Computed values

Formula & Space group & System & Theory & Result \\
\hline
TiCo4Ge3 & I4/mmm & - & r2SCAN & density of electronic states g(E) within roughly 0.2 eV on either side of the Fermi level 0.246 states/eV per atom; spin polarisation near the Fermi level 73.05 %; polycrystalline shear modulus in the Voigt-Reuss-Hill approximation 52.81 GPa; polycrystalline Young's modulus (Hill) 144.6 GPa; C11 276.9 GPa; C12 136.0 GPa \\
MoNiAg2Al6 & Amm2 & under uniaxial strain of -3% in the [100] direction & r2SCAN & density of electronic states g(E) within roughly 0.2 eV on either side of the Fermi level 0.323 states/eV per atom; elastic strain energy 5.655 meV atom⁻¹; uniaxial tensile stress (negative in compression) -3.771 GPa \\
NbCo4Pt & F-43m & - & GAM & density of electronic states g(E) within roughly 0.2 eV on either side of the Fermi level 1.515 states/eV per atom; spin polarisation near the Fermi level -70.21 %; largest atomic spin magnetic moment 1.665 μ_B \\
Zr2CoNiSi2 & C2/m & under uniaxial strain of +1.5% in the [100] direction & HSE06 & density of electronic states g(E) within roughly 0.2 eV on either side of the Fermi level 0.381 states/eV per atom; elastic strain energy 2.778 meV atom⁻¹; uniaxial tensile stress (negative in compression) 4.050 GPa \\